First-principles data

Within DFT-HSE06, a Mn dopant on a Fe site in CaFeSbO<sub>5</sub> (space group C2/c, No. 15) (1 out of 4) is found to have a substitution energy of 0.39 eV.
Within TASK, a neutral Ca-on-Mg antisite in CaMg2Cu4 (space group I4/mmm) (28-atom cell) is found to have an electronic DOS in a window of about ±0.4 eV centered on the Fermi energy of 0.339 states/eV per atom.
Within r2SCAN+D4, an As dopant on a Bi site in Sr<sub>2</sub>Ca<sub>2</sub>SbBiO (space group I4mm, No. 107) (1 out of 5) is found to have a substitution energy of -0.60 eV.
A S dopant on a C site in Nb<sub>2</sub>AlC MAX phase (1 out of 8) was studied in DFT-r2SCAN, where its substitution energy equals 1.52 eV.
Y<sub>3</sub>ScIn<sub>4</sub>(110) (space group P4/mmm, No. 123) (5.1 Å thick layer) was studied in DFT-PBEsol, where its surface energy γ equals 1.05 J/m².
Within DFT-PBEsol, ZrCr<sub>2</sub>Al<sub>4</sub>(101) (space group I4/mmm, No. 139) (11.8 Å thick layer) is found to have a surface energy γ of 1.82 J/m².
Within SevenNet-l3i5 (machine-learned potential), CaPdTeO<sub>6</sub> (space group P312, No. 149) is found to have a volume of 13.6 Å³ per atom.
Neutral Ca on the Mg site in CaMgPO<sub>4</sub>F (space group C2/c, No. 15) (32 atoms per supercell) was studied in HISS, where its calculated largest E<sub>g</sub> near the Fermi energy equals 8.891 eV and its calculated energy gap between occupied and unoccupied states equals 8.891 eV.
Cu<sub>2</sub>ZnGa<sub>2</sub>Se<sub>5</sub> (space group Cm, No. 8) was studied in DFT-HSE06, where its calculated E<sub>g</sub> equals 0.99 eV.
Within DFT-r2SCAN, a neutral Ga interstitial in ordered In<sub>0.2</sub>Ga<sub>0.2</sub>Al<sub>0.6</sub>P (space group Cm, No. 8) (30 atoms per supercell) is found to have a calculated largest E<sub>g</sub> near the Fermi energy of 1.329 eV and a calculated energy gap between occupied and unoccupied states of 0.000 eV.
Within r2SCAN+rVV10, Cd substituting for Mn in TiMnRhSn (space group F-43m) (1 in 8) (remark: doubtful: the moment doesn't fit the electron count, so bands are partly filled on this k-mesh) is found to have a cell spin magnetic moment of 19.15 μB and a maximum spin magnetic moment on a single atom of 3.437 μB.
Within HISS, Co<sub>2</sub>Ag (space group P-3m1, No. 164) is found to have an electronic DOS in a window of about ±0.2 eV centered on the Fermi energy of 0.177 states/eV per atom, a spin polarization ratio near the Fermi energy of 8.38 % and a maximum spin magnetic moment on a single atom of 2.269 μB.
A Ca dopant on a Mg site in MgNiIn<sub>5</sub> (space group P4/mmm, No. 123) (1 out of 4) was studied in MS-B86bl, where its electronic DOS in a window of about ±0.4 eV centered on the Fermi energy equals 0.420 states/eV per atom.
Hf<sub>2</sub>Nb<sub>2</sub>C<sub>3</sub> (space group P-1, No. 2) was studied in PET-OMAD-S (machine-learned potential), where its volume equals 13.2 Å³ per atom.
Y<sub>2</sub>IrSi (space group C2, No. 5) was studied in r2SCAN+SOC, where its electronic DOS in a window of about ±0.4 eV centered on the Fermi energy equals 0.675 states/eV per atom.
A Sb dopant on a P site in Fe<sub>2</sub>P<sub>2</sub>O<sub>7</sub> (space group C2/m, No. 12) (1 out of 6) was studied in r2SCAN+rVV10 (remark: doubtful: the run may have ended in a false, metastable or unconverged electronic or spin state), where its substitution energy equals 3.81 eV.